Simulation summary

formula  space group  system  method  remark  phonon frequency at 50% cumulative lattice thermal conductivity [THz]  phonon MFP Λ at κ_cum/κL = 50% [nm]
cubic indium arsenide  F-43m, No. 216  calcium on the indium site, charge -1, no free-carrier scattering, 1e20 defects/cm³, 300 K, relaxation-time approximation  r²SCAN + T-matrix and Boltzmann transport  this method missed its lab check on dopants that give free carriers; the defect's scattering is probably a little low; the host's gap nearly or wholly closes in this functional  0.86  230
boron nitride  F-43m, No. 216  antimony on the boron site, neutral, 1e20 defects/cm³, 300 K, relaxation-time approximation  r²SCAN + T-matrix and Boltzmann transport  this method missed its lab check  11  54
3C-silicon carbide  -  aluminum on the silicon site, charge -1, no free-carrier scattering, 1e20 defects/cm³, 300 K, relaxation-time approximation  HSE06 (partly with r²SCAN force constants) + T-matrix and Boltzmann transport  the same calculation in r2SCAN missed its lab check on dopants that give free carriers; the defect's scattering is probably a little low  4.9  740
B3 aluminum arsenide  -  oxygen on the arsenic site, charge -1, O relaxed off the site, no free-carrier scattering, 1e20 defects/cm³, 300 K, relaxation-time approximation  PBEsol (partly with r²SCAN force constants) + T-matrix and Boltzmann transport  the same calculation in r2SCAN missed its lab check on dopants that give free carriers; the defect's scattering is probably a little low  1.4  380
silicon-I  -  carbon interstitial, charge +1, 1 unpaired electron, no free-carrier scattering, 1e20 defects/cm³, 300 K, relaxation-time approximation  HSE06 (partly with r²SCAN force constants) + T-matrix and Boltzmann transport  the same calculation in r2SCAN missed its lab check on dopants that give free carriers; leaves out scattering by the defect's spin or reorientation; from a small supercell, whose images affect the defect strongly  1.5  1300
α-beryllium oxide  -  hafnium on the beryllium site, charge +2, no free-carrier scattering, 1e20 defects/cm³, 300 K, relaxation-time approximation  PBEsol (partly with r²SCAN force constants) + T-matrix and Boltzmann transport  the same calculation in r2SCAN missed its lab check on dopants that give free carriers; the defect's scattering is probably a little low; rough, as a distortion around the defect is nearly unstable  11  35
β-silicon nitride  P6_3/m, No. 176  oxygen on the nitrogen site, 2c (on the threefold axis) N site, charge -1, no free-carrier scattering, 1e20 defects/cm³, 300 K, relaxation-time approximation  PBEsol (partly with r²SCAN force constants) + T-matrix and Boltzmann transport  the same calculation in r2SCAN missed its lab check on dopants that give free carriers; the defect's scattering is probably a little low; this method makes the pure crystal's conductivity far too high  3.4  300
cubic BAs  F-43m  F on As's site, charge +1, 1 unpaired electron, F relaxed off the site, no free-carrier scattering, 1e20 defects/cm³, 300 K, relaxation-time approximation  HSE06 (partly with r²SCAN force constants) + T-matrix and Boltzmann transport  the same calculation in r2SCAN missed its lab check on dopants that give free carriers; leaves out scattering by the defect's spin or reorientation; from a small supercell, whose images affect the defect strongly  1.7  830
alpha-alumina  R-3c, No. 167  lanthanum on the aluminum site, neutral, La relaxed off the site, 1e20 defects/cm³, 300 K, relaxation-time approximation  r²SCAN + T-matrix and Boltzmann transport  this method missed its lab check; may not be converged in the phonon mesh  5.0  34
ZnInGaO4  R3m  N on O's site, ordered model, (3 Ga + 1 Zn)-coordinated O site, charge -1, no free-carrier scattering, 1e20 defects/cm³, 300 K, relaxation-time approximation  HSE06 (partly with r²SCAN force constants) + T-matrix and Boltzmann transport  the same calculation in r2SCAN missed its lab check on dopants that give free carriers; the defect's scattering is probably a little low; the real, disordered material conducts heat much less well  1.8  170
carbon  Fd-3m, No. 227  substitutional tungsten impurity, neutral, 2 unpaired electrons, 1e20 defects/cm³, 300 K, relaxation-time approximation  r²SCAN + T-matrix and Boltzmann transport  this method missed its lab check; leaves out scattering by the defect's spin or reorientation  13  120
zinc-blende InP  F-43m  Ru on In's site, charge +1, no free-carrier scattering, 1e20 defects/cm³, 300 K, relaxation-time approximation  HSE06 (partly with r²SCAN force constants) + T-matrix and Boltzmann transport  the same calculation in r2SCAN missed its lab check on dopants that give free carriers; the defect's scattering is probably a little low; from a small supercell, whose images affect the defect strongly  1.3  740